With harmonic transition-state theory on optB88-vdW//rev-vdW-DF2, we obtain for the reaction NiCp(NO)* → Ni(cyclo[CCHCHCHCH])(NO)* + H* on Al/Ni-terminated NiAl(110) precovered with 3.0 (Cp) per nm² (periodic surface cell of 1.64 square nanometres) (remark: the same calculation in rev-vdW-DF2 missed its lab check on clean surfaces' barriers; may be too fast, as any rise to the separated fragments isn't counted) a log10 of the forward rate constant in s⁻¹ (200 °C) of -5.5, a log10 of the forward rate constant in s⁻¹ (300 °C) of -2.2 and a log10 of the forward rate constant in s⁻¹ (400 °C) of 0.1.
Calculations on the reaction Sc(Me-amd)Cp2* → Sc(cyclo[CCHCHCHCH])(Me-amd)(Cp)* + H* on Al/Sc-terminated Al3Sc(111) precovered with 15.3 Al per nm² (2.03 nm² cell, Me-amd: N,N'-dimethylacetamidinate) with harmonic transition-state theory on r2SCAN+rVV10//rev-vdW-DF2 (remark: the same calculation in rev-vdW-DF2 missed its lab check on clean surfaces' barriers; the surface itself rearranges; the layer rearranges into a higher form than its reference, and a lower one may exist; the barrier may be too low, as DFT didn't follow the whole path; only an estimate, as no saddle converged; may be too fast, as any rise to the separated fragments isn't counted) yield a log10 of the forward rate constant in s⁻¹ (200 °C) of 5.3, a log10 of the forward rate constant in s⁻¹ (300 °C) of 6.3, a log10 of the forward rate constant in s⁻¹ (400 °C) of 7.1 and a log10 of the reaction probability per collision from the gas (300 °C) of -5.4.
Calculations on H interstitial in amorphous In-W-Zn-O (In:W:Zn = 3:1:2) (155-atom cell, configuration 1, Fermi energy at the conduction band edge, ½H<sub>2</sub> reference) with r2SCAN (remark: a learned potential made the glass; the activation energy is too high, to judge by measurements on In-Ga-Zn oxides) yield a lowest formation energy plus long-range migration barrier (charge +1) of 0.43 eV.
Calculations on ligand detachment on Al-terminated Ni<sub>2</sub>Al<sub>3</sub>(10-11) (Al(CH<sub>3</sub>CH(CH<sub>2</sub>)CH<sub>3</sub>) → Al + CH<sub>3</sub>CH(CH<sub>2</sub>)CH<sub>3</sub>, all species adsorbed) with RPBE//rev-vdW-DF2 (remark: this method puts whole depositions too far uphill) yield a reaction energy (each species adsorbed separately) of -0.10 eV.